(111) facet of CdF$_2$, ligand transfer F* + TiCl4 → Cl* + TiFCl3, which hands Cl to a top Cd atom (originally bonded to 7 F), periodic surface cell, 1.50 nm² in area by HSE06-D3(BJ)//r2SCAN+rVV10 (remark: not checked against measurements) -> energy of the most stable bound state found, relative to the separated reactants -2.39 eV, reaction energy from the most strongly bound state found to the separated products 1.34 eV
wurtzite AlN [P63mc], C on N's site next to a vacancy of Al, net spin 0 μB at charge +2 and 1 μB at charge +1 by DD-r2SCAN (remark: it has rearranged away from the named sites; the same atoms are lower as another defect; one charge is never the lowest (negative U); an unsure charge correction; such barriers missed their lab check, and real ones can be far lower) -> classical hole capture barrier at charge +1 from the configuration coordinate diagram 1.84 eV, Marcus barrier height for hole trapping at the defect with charge +1 0.76 eV
reaction Ti(N(CH3)2)2Cl2* + H* → Ti(N(CH3)2)Cl2* + HN(CH3)2* on Si-terminated C49-TiSi2(021) (axes a < c < b) by r2SCAN+rVV10//rev-vdW-DF2 (remark: the same calculation in rev-vdW-DF2 missed its lab check) -> E$_{act}$ vs. separately adsorbed reactants 1.97 eV
O monomer on Ir(110) by PBEsol (remark: the same calculation in r2SCAN+rVV10 missed its lab check on barriers) -> lowest-barrier direction's hop activation energy 0.879 eV, surface migration energy by the hopping mechanism, second easiest direction 1.192 eV
InMe3 adsorbed on bare Ru(10-10), coverage 1.09 per nm², reacted: split into InCH3 (on Ru) and 2 × CH3 (on Ru), 2 In-C bonds opened by r2SCAN+rVV10 (remark: this method missed its lab check) -> reaction energy for chemisorption from the gas, with reaction at the surface (negative = exothermic) -4.75 eV
gaseous Te(NHMe)(NEtMe)⁻, doublet, anion of: (ethylmethylamido)(methylamido)tellurium by ωB97X-D3(BJ) -> shortest centre–ligand Te–N bond distance 2.195 angstrom, longest Te–N distance from the central atom to a ligand 2.238 angstrom, ∠N–Te–N 153 deg
amorphous In-Zn-O with In:Zn = 1:1, In atom (bonded to 5 O; 2.76 Å from the defect) at interstitial H (charge +1; as a hydroxyl; nearest metals Zn at 2.3 Å, Zn at 2.3 Å, Zn at 2.6 Å, In at 2.6 Å and In at 2.8 Å) by r2SCAN (remark: such values missed their lab check, which had only other elements; a learned potential made the glass) -> ¹¹⁵In nuclear quadrupole coupling constant (C_Q) -155 MHz, quadrupole asymmetry parameter η 0.27
amorphous SiO$_2$ with a surface F coverage of 4.1 nm⁻², etch step (*O)2SiF2 + HF(g) → (*O)SiF3 + *OH (HF breaking the Si-O back bond; once the site has reacted with 1 HF), at the silicon atom that originally has 1.56 and 1.57 Å Si-F bonds and 1.60 and 1.60 Å Si-O bonds, losing the 1.60 Å bond, 1.45 nm² per cell by transition-state theory on HSE06-D3(BJ)//r2SCAN+rVV10 with a CCSD(T) cluster correction (remark: r2SCAN+rVV10 missed its lab check on barriers; one patch of a glass that a learned potential made; one site of one small amorphous model; the surface is metastable, as it has a lower form) -> log10 of the rate of passage through the TS in s⁻¹ per free site from the gas-phase reactant at 1 Torr and 25 °C -14.8, log10 of the rate of passage through the TS in s⁻¹ per free site from the gas-phase reactant at 1 Torr and 250 °C -7.6, log10 of the rate of passage through the TS in s⁻¹ per free site from the gas-phase reactant at 1 Torr and 600 °C -3.7, log₁₀[k(25 °C)/s⁻¹] for reaction from the adsorbed complex -9.2, log₁₀[k(250 °C)/s⁻¹] for reaction from the adsorbed complex -0.2, log₁₀[k(600 °C)/s⁻¹] for reaction from the adsorbed complex 4.6
amorphous In-Ga oxide (In:Ga = 2:1), In atom (bonded to 5 O at 2.04 to 2.23 Å), defect-free, quenched sample 6 by HSE06 on r2SCAN geometries (remark: such values missed their lab check, which had only other elements; a learned potential made the glass) -> ¹¹⁵In nuclear quadrupole coupling constant (C_Q) 221 MHz
O vacancy in the vicinity of the a-HfO$_2$/a-La$_2$O$_3$ interface, 5.8 Å into the amorphous La$_2$O$_3$ from interface 2, site bonded to 4 La, E$_F$ at the VBM of amorphous La$_2$O$_3$, vs. O$_2$ molecules by r2SCAN (remark: one site in one model; includes a wider rearrangement of the stack; not converged with the cell's size; a lower structure may be missing; not checked against measurements) -> defect formation energy in charge state +2 0.74 eV
β-Si$_3$N$_4$(0001) functionalized with 6.0 NH$_2$ and 6.0 NH per square nanometer, reaction N-Zr(NH2)(NMe2)2* + NH3 → N-Zr(NH2)2(NMe2)* + HNMe2 (co-reactant's ligand exchange; following N-H* + Zr(NMe2)4 → N-Zr(NMe2)3* + HNMe2 and then N-Zr(NMe2)3* + NH3 → N-Zr(NH2)(NMe2)2* + HNMe2; the grafted Zr is bonded to one NH and one NH2 of the surface), simulation box cross-sectional area: 1.50 nm2 by r2SCAN+rVV10 -> calculated thin-slab band gap with surface states for the starting surface 3.56 eV, calculated gap between the highest occupied and lowest unoccupied levels of the thin slab at the transition state (surface states included) 3.33 eV, calculated thin-slab band gap including surface states after the reaction and removal of any gaseous product 3.59 eV
gas-phase dissociative ionization e⁻ + VCp(OH) → V(OH)⁺ + Cp + 2 e⁻ by ωB97M-V//ωB97X-D3(BJ) (remark: not checked against measurements; unsure, as CCSD(T) disagrees) -> thermochemical threshold E$_{th}$(0 K) 11.31 eV